Computed values

As vacancy–H complex in the interface region of Al2O3 on the As-terminated (001) surface of GaAs, 0.7 Å into the GaAs from its upper (001) interface with Al2O3, arsenic-terminated (interface 1)
functional: r2SCAN
remark: one site in one model; the defect moves or rebonds away from this site; includes a wider rearrangement of the stack; its depth differs with its charge; not checked against measurements
H dissociation energy to an interstitial site 7.3 Å into GaAs, EF at EV of GaAs (positive if bound): 1.88 eV